Computed values

An O atom (bonded to 1 Ga and 2 Zn; to 1 In, 1 Ga and 2 Zn without the defect; 3.30 Å from the defect) at interstitial H (charge +1; as a hydroxyl; nearest metals Zn at 2.3 Å, Zn at 2.4 Å, In at 2.7 Å, In at 2.8 Å and Ga at 2.9 Å) in a-InGaZnO (In:Ga:Zn = 4:2:3) was studied in DFT (r2SCAN) (remark: such values missed their lab check; a learned potential made the glass; the structure isn't a minimum in HSE06; includes a lasting rearrangement of the glass), where its ¹⁷O QCC (C_Q) equals 4.35 MHz and its asymmetry parameter η of the electric field gradient tensor equals 0.56.
free-standing h-BN monolayer with one B vacancy and one Co adatom, at 2% biaxial tensile strain (at its landing site) was studied in r²SCAN+rVV10 (remark: this method missed its lab check), where its absolute out-of-plane displacement from the sheet mid-plane equals 0.60 angstrom.
polar o-HfO$_2$ co-doped on the cation sublattice with Al (6.25%) and Nb (6.25%) (fully relaxed, one Hf$_{28}$Al$_2$Nb$_2$O$_{64}$ special quasirandom structure (SQS), single-domain, x_1 along the long axis and x_3 along P, with P referenced to fluorite) was studied in r²SCAN+rVV10 (remark: not checked against measurements), where its second-order elastic constant C11 equals 345 GPa, its second-order elastic constant C22 equals 402 GPa, its second-order elastic constant C33 equals 403 GPa, its second-order elastic constant C23 equals 132 GPa, its second-order elastic constant C13 equals 97 GPa and its second-order elastic constant C12 equals 129 GPa.
Ge on N's site in wurtzite GaN (P63mc) (net spin 1 μB at charge 0 and 0 μB at charge -1) was studied in hybrid DFT (HSE06), where its generalised configuration coordinate offset ΔQ between the 0 and -1 charge states equals 1.58 amu^½ Å and its maximum ionic displacement between the 0 and -1 charge states equals 0.08 angstrom.
Within DFT (PBEsol), an unsupported Ø 0.46 nm nanowire with [110] axial orientation, made of cobalt aluminide (Pm$\bar{3}$m) (6 atoms/cell, cell formula Al$_3$Co$_3$) (remark: partly reconstructed from the ideal cut) is found to have an electronic density of states at the Fermi energy, N(E$_F$) of 0.414 states/(eV atom).
The reaction H* + H* → H2(g) (recombinative desorption) at neighbouring atoms of two dimers in one row (Si-H and Si-H) on H-passivated Si(001) (2×1) in which the first atom's dimer partner is one Ga atom (no H bonded to Ga, surface unit cell of 2.36 nm²) was studied in RPBE//r²SCAN+rVV10 (remark: not checked against measurements), where its E$_{rxn}$ to fully separated products equals 2.05 eV, its reaction energy to the adsorbed products, before desorption equals 2.06 eV and its E$_{des}$ of the gaseous product equals -0.01 eV.
Within transition-state theory on r²SCAN+rVV10, the reaction Ru(dmbd)(CO)3 → Ru(dmbd)(CO)2* + CO (Ru(dmbd)(CO)3 = tricarbonyl(2,3-dimethylbutadiene)ruthenium) at a full inhibitor layer of (dimethylamino)trimethylsilane (bound by SiMe3(NMe2) + H* → SiC3H9* + C2H7N; 0.7 per nm²) on methylated a-SiO$_2$ slab modeling SiOCH, bearing 2.8 Si-CH$_3$ groups and 1.4 OH groups per nm² (at a gas pressure of 10 Pa, in a 1.45 nm² simulation cell) (remark: not checked against measurements; a product has no bond to the surface, and might desorb; from a constrained structure, not a true saddle; one patch of a glass that a learned potential made; the slab may have a lower form; with estimated vibrations) is found to have a lg(k$_{rev}$/s⁻¹), T = 250 °C of 9.9.
gaseous TaCl4(OAc) was studied in PBE0-D3(BJ), where its smallest Ta-Cl interatomic distance, central atom to ligand equals 2.269 angstrom, its longest Ta-Cl bond length, centre to ligand equals 2.319 angstrom, its smallest Ta-O interatomic distance, central atom to ligand equals 2.137 angstrom, its longest Ta-O bond length, centre to ligand equals 2.141 angstrom, its q(Ta) of the central atom, IAO equals 1.47 e and its Bader charge of the central Ta atom equals 2.76 e.
Within r²SCAN+rVV10, rutile TiO2 with 1 Mg for Ti and 2 Sb for Ti in 8 formula units (lowest arrangement found, stress-free, space group Imm2, the ideal rutile cell's axes a ≤ b) (remark: not checked against measurements) is found to have an a-axis lattice constant of 4.614 angstrom, a cell length b of 4.614 angstrom, a c-axis lattice constant of 3.019 angstrom, a cell volume divided by the number of formula units of 32.14 Å³ and a greatest deviation of any interaxial angle from 90° of 0.4 deg.
the elementary step *MoO$_2$I$_2$ + *BH$_2$ → *MoO$_2$I + *BH$_2$I on the Mo(321) surface was studied in harmonic transition-state theory on optB88-vdW//rev-vdW-DF2 (remark: the same calculation in rev-vdW-DF2 missed its lab check on barriers; only an estimate, as no saddle converged), where its 200 °C forward rate constant per site at unit coverages, log10(k/s⁻¹) equals -3.9, its 300 °C forward rate constant per site at unit coverages, log10(k/s⁻¹) equals -1.1, its 400 °C forward rate constant per site at unit coverages, log10(k/s⁻¹) equals 0.8 and its log10 k$_b$ (s⁻¹ per site, unit coverages) at 300 °C equals 9.1.
anatase TiO2 with 1 Zr for Ti in 8 formula units (stress-free, space group P-42m) was studied in r²SCAN+rVV10 (remark: not checked against measurements), where its smallest unit cell dimension equals 3.801 angstrom, its length of the second-longest cell vector equals 3.801 angstrom, its longest cell parameter equals 9.701 angstrom, its cell volume divided by the number of formula units equals 35.04 Å³ and its maximum deviation of the atoms from their ideal crystallographic positions equals 0.12 angstrom.
Within DFT (r2SCAN), the Σ33 (441)[1-10] symmetric tilt grain boundary in bcc Ta (remark: may depend on the cell's size) is found to have a minimum Ta–Ta separation of 2.62 angstrom.
Cl at the As position (Cl$_{\mathrm{As}}$) in ZB gallium arsenide (charge +1, spin 1/2, about C3v symmetry, nucleus: Ga with 3 As at 2.45 to 2.46 Å, with the most spin) was studied in PBEsol on HSE06 geometries (remark: this charge is never the stable one; the isotropic part lacks core polarization), where its gallium-69 contact hyperfine constant equals 1483 MHz and its b(⁶⁹Ga) (axial hf term, A∥ = a + 2b) equals 55.4 MHz.
Within HSE06-D3(BJ)//r²SCAN+rVV10, the reaction [C4H10N]* + MoO2Cl2 → Cl* + [C4H10N]MoO2Cl* at a full inhibitor layer of butylamine (bound by BuNH2 + OH* → C4H10N* + H2O; 3.6 per nm²), less one molecule per cell, on amorphous Al$_2$O$_3$ surface with an OH density of 7.2 nm⁻² (surface cell area 1.11 nm²) (remark: not checked against measurements; one patch of a glass that a learned potential made; other bonds change too; the slab has a lower form) is found to have an energy change of reaction from isolated reactants to adsorbed products of -1.93 eV and a ΔE$_r$ for non-interacting reactants going to non-interacting products of 0.31 eV.
Within DFT (PBEsol), the jump of one solute Sn atom into a neighboring Rh vacancy in Rh (Fm-3m) (2.69 Å jump with fractional vector 0, 0.5, 0.5) (remark: not checked against measurements) is found to have a migration energy E$_m$ of 0.81 eV.
Within PBE0-D3(BJ)//ωB97X-D3(BJ), the gas-phase dissociative electron attachment e⁻ + AlMe(NEt2) → Al(NEt2) + CH3⁻ (remark: not checked against measurements) is found to have a thermodynamic threshold energy at 0 K of 1.81 eV.